DFT results

When Al at the (221)[1-10] Σ9 STGB of fcc Cu (substituting for Cu, 5.21 solute atoms per nm²) is calculated with r²SCAN + Landauer transport (remark: this method missed its lab check on pure metals' clean boundaries; the solute hardly binds there; the solute's site lies off the boundary plane; may not be converged), the solute contribution to the specific grain boundary resistance is 0.065 fΩ m², the area-specific resistance is 0.315 fΩ m², the mean electron reflection probability is 26.4 % and the Landauer conductance per unit area is 0.8386 ×10¹⁵ S/m².